* a Si dangling bond (backed by three N) with added O near the interface of Si3N4 on the polar faces of GaN, 1.0 Å into the amorphous Si3N4 from interface 2, the N face, (000-1), of GaN against Si3N4: HISS (remark: one site in one model; a metastable level in HSE06; a lower structure may be missing; the passivant also bonds to other atoms; its rebonding leaves an atom further out short of a bond; the same calculation in HSE06 missed its lab check) transition level above valence band of GaN (+1/0) 3.42 eV
* N on O's site near the interface of SiO2 on the polar faces of GaN, 1.2 Å into the amorphous SiO2 from interface 2, the N face, (000-1), of GaN against SiO2, at a site bonded to 2 Si: HISS (remark: one site in one model; a metastable level in HSE06; the same calculation in HSE06 missed its lab check) transition level above valence band of GaN (0/-1) 2.11 eV